| Compound | Symmetry | Functional | Result |
|---|---|---|---|
| zirconium nickel phosphide ZrNi₅P | P4/mmm | r2SCAN | principal EFG component Vzz at the Zr site 1.11 ×10²¹ V/m²; (Vxx − Vyy)/Vzz at the Zr site 0.00; Zr quadrupolar coupling constant CQ (absolute value) 4.73 MHz; max. NQR freq. (Zr) 1.42 MHz; principal EFG component Vzz at the P site 3.56 ×10²¹ V/m²; (Vxx − Vyy)/Vzz at the P site 0.00 |
| RbLiPuCl6 | P-31c | r2SCAN+rVV10 | calculated minimum direct band gap 1.32 eV; calculated Eg^SOC 1.33 eV |
| YScP2 | R-3m | r2SCAN | DOS at EF 0.092 per eV per atom |
| Rb4NaPu3O8 | C2/m | r2SCAN+U | formation energy per atom -2.6 eV per atom |
| manganese tin selenide Mn₃Sn₂Se₂ | R3̄m | r2SCAN | selenium 4p occupation number per atom 4.6; occupied Se 4p band center relative to the Fermi level -4.14 eV |
| strontium copper fluoride SrCu₄F₁₂ | Im3̄ | HSE06 | calculated electronic band gap 0.0 eV |
| hafnium zirconium nitride Hf₂Zr₃N₄ | P3̄m1 | r2SCAN | principal EFG component Vzz at the Hf site 1.42 ×10²¹ V/m²; (Vxx − Vyy)/Vzz at the Hf site 0.00; Hf quadrupolar coupling constant CQ (absolute value) 116 MHz; max. NQR freq. (Hf) 24.8 MHz |
| SrMnOS | Pnma | r2SCAN shifted to the HSE06 gap | zero-frequency electronic refractive index 2.07; ε_inf 4.30; RI at 589 nm 2.15; static electronic birefringence 0.111; Δn(589 nm) 0.139; Abbe coefficient 18 |